Simulation summary

Task: estimate the DFT (PBEsol) result for ZrGe$_2$N$_4$ [I$\bar{4}$2d] (remark: doubtful: the cell and its end members may not have kept one structure).
Answer: energy of mixing from Zr3N4 and Ge3N4 in the I-43d structure 95.18 meV/atom